DFT results

crystal, space group, method, remark, mixing enthalpy with respect to R-3c LaFeO₃ and R-3c BiFeO₃ [meV atom⁻¹]
rhombohedral LaBiFe₂O₆, R32, SCAN, doubtful: it includes the strain energy of another functional's geometry, -2.030